formula & symmetry & case & theory & computed largest energy gap near the Fermi level [eV] & computed E$_{LUMO}$ − E$_{HOMO}$ [eV] \\
\hline
monoclinic Ge$_{7}$S$_{2}$Te$_{5}$ & Cm, no. 8 & $\mathrm{S_{Te}}^{0}$ defect (site 1 of 5), cell size N$_{atoms}$ = 56 & HSE & 0.787 & 0.787 \\
orthorhombic SeS (selenium monosulfide) & P2$_{1}$2$_{1}$2$_{1}$, no. 19 & $\mathrm{Cl_{Se}}$ defect (site 2 of 2), site fraction 1/16 & DFT-LDA & 0.651 & 0.279 \\